{"compound": "wurtzite aluminum nitride", "system": "Ir_{Al} center, charge +1, spin 1/2, about C1 symmetry, nucleus: N with 3 Al at 1.89 to 1.92 Å and 1 Ir at 1.98 Å, 1.98 Å from the atom with the most spin", "method": "DFT-HSE06", "isotropic ¹⁴N hfcc [MHz]": 1.47, "¹⁴N anisotropic hyperfine constant b (A∥ = a + 2b) [MHz]": 4.59, "¹⁴N NQCC [MHz]": 3.57, "quadrupolar asymmetry parameter ηQ": 0.17, "net unpaired spin inside the atomic Voronoi polyhedron [electrons]": 0.077, "integrated s spin density inside the atomic PAW sphere [electrons]": 0.001}
{"compound": "wurtzite GaN", "space_group": "P63mc", "system": "Ca on Ga's site next to Sn on Ga's site, charge +1, spin 1/2, about C1 symmetry, nucleus: N with 3 Ga at 1.95 to 1.99 Å and 1 Ca at 2.24 Å, with the most spin", "method": "DFT-HSE06", "isotropic ¹⁴N hfcc [MHz]": 28.8, "¹⁴N anisotropic hyperfine constant b (A∥ = a + 2b) [MHz]": 36.0, "¹⁴N NQCC [MHz]": 3.91, "quadrupolar asymmetry parameter ηQ": 0.02, "net unpaired spin inside the atomic Voronoi polyhedron [electrons]": 0.762, "integrated s spin density inside the atomic PAW sphere [electrons]": 0.020}
{"compound": "h-BN", "space_group": "P63/mmc", "system": "B on N's site next to B on N's site, at the measured lattice, charge +1, spin 1/2, about Cs symmetry, nucleus: N with 3 B at 1.45 Å, 3.56 Å from the atom with the most spin, mean of 2 alike", "method": "r2SCAN on HSE06 geometries", "remark": "in a test radical the isotropic part was over 25% off the all-electron value", "isotropic ¹⁴N hfcc [MHz]": 3.60, "¹⁴N anisotropic hyperfine constant b (A∥ = a + 2b) [MHz]": 1.94}